Calculations on Cs₂KGaF₆ doped with trivalent chromium at an applied pressure of 1 GPa with our DFT code and PySCF (periodic CASCI) yield a ⁴T_2 absorption band maximum of 1.858 eV, a Stokes shift of the ⁴T_2 emission of 0.455 eV and an emission energy of 1.403 eV.
With embedded-cluster CASCI(3,5) on r2SCAN orbitals, we obtain for Rb2LiScF6:Cr³⁺ at 2.3 GPa a ⁴T_2 absorption band maximum of 1.739 eV, a Stokes shift of the ⁴T_2 emission of 0.358 eV and an emission energy of 1.382 eV.